tetragonal Ti₂Ta₂VN₅ (I4mm); LAK; calculated band gap 0.00 eV
monoclinic Lu₂GaAlO₆ (Cm); mBJ; calculated band gap 5.64 eV
β-Si₃N₄; DFT (LDA); calculated band gap 4.20 eV; vs experiment: Si3N4 (amorphous): band gap 5.0 eV (approximate value)
tetragonal Cs₂LiInCl₆ (P4/mmm); HSE06@PBE; calculated band gap 2.28 eV
TiNBr, isolated sheet; DFT-PBEsol; calculated band gap 0.54 eV
monoclinic PdNi₃Sn₂Si₂ (Pm), -1.5% biaxial strain in the (001) plane, other dimensions held; DFT-PBEsol; calculated band gap 0.00 eV
orthorhombic BaCaTi₂O₆ (Amm2); DFT (r2SCAN); calculated band gap 2.50 eV
hexagonal NbZrS₂Te₂ (P6̄m2); optB88-vdW; calculated band gap 0.00 eV